Cs3AgPb9 [P-62m, #189]
functional: DFT (r2SCAN)
theoretical electronic band gap: 0.0 eV

divanadium pentoxide [C2, #5]
functional: DFT (r2SCAN)
theoretical electronic band gap: 1.9 eV
expt.: V2O5 (Pmmn): band gap 2.17 eV (n-type, bulk oxide)